Calculations on monoclinic cesium gallium sulfide (CsGa3S5) (#14) with r²SCAN+rVV10 yield a shear modulus of 15.0 GPa, a Young's modulus of 37.2 GPa, a Poisson ratio of 0.24, a density of 3.57 g/cm³, a hydrostatic bulk modulus of 23.0 GPa and a universal anisotropy index of 0.29. Calculations on tetragonal scandium cobalt gallium selenide (Sc2CoGaSe) (#129) with r²SCAN + SOC yield an orbital moments (spins along c, Co) of 0.047 μB and an orbital moments (spins along a, Co) of 0.051 μB.